RuNiAl<sub>2</sub> [P4/mmm, #123], (001) in-plane biaxial strain of +3%, no out-of-plane cell relaxation
functional: PET-OMat-S (machine-learned potential)
remark: without LO-TO splitting
highest-frequency Γ mode without LO–TO splitting: 376 cm-1